Os on Si's site in 4H-SiC (space group P63mc) (4H polytype, charge -1, spin 1/2, on the hexagonal site of Si, about Cs symmetry, nucleus: C with 3 Si at 1.85 to 1.88 Å and 1 Os at 2.00 Å, 2.0 Å from the atom with the most spin, mean of 2 alike) was studied in HSE, where its ¹³C hyperfine A-tensor eigenvalue closest to zero equals -3.63 MHz, its intermediate-magnitude principal value of the ¹³C hyperfine tensor equals -11.8 MHz, its largest-magnitude principal component of the carbon-13 HFC tensor equals -12.5 MHz and its core-polarization contribution to the ¹³C isotropic hyperfine coupling constant equals -1.16 MHz.

Al at a substitutional site adjacent to N at a substitutional site in diamond (carbon) (charge +1, spin 1/2, about Cs symmetry, nucleus: C with 4 C at 1.52 to 1.55 Å, 2.36 Å from the atom with the most spin, mean of 2 alike, the lower in isotropic coupling's size of 2 such) was studied in HSE (remark: probably depends on the cell's size), where its ¹³C hyperfine A-tensor eigenvalue closest to zero equals 3.67 MHz, its intermediate-magnitude principal value of the ¹³C hyperfine tensor equals 3.92 MHz, its largest-magnitude principal component of the carbon-13 HFC tensor equals 13.6 MHz and its core-polarization contribution to the ¹³C isotropic hyperfine coupling constant equals -3.47 MHz.